Calculated properties

Compound, Theory, Remark, Electron barrier [eV], Hole barrier [eV]
P63/mmc TaS2(0001) on P63/mmc MoSe2(0001), r2SCAN+rVV10 with HSE06 band edges, this method failed a lab check: a barrier's change between two metals on one substrate, 1.24, 0.163